Simulation summary

A neutral Y-on-Rh antisite (site 2 of 2) in Y4Rh3Au [P4/mmm] (32-atom cell, from the pure elements) was studied in r2SCAN+SOC (remark: doubtful: it includes the strain energy of another functional's geometry), where its formation energy equals 3.42 eV.
Within r2SCAN+SOC, the neutral $\mathrm{H_{i}}$ defect in GaPd$_2$Sr [P6$_3$/mmc, hexagonal] (32-atom supercell, referenced to the pure elements) is found to have a formation energy of -0.49 eV.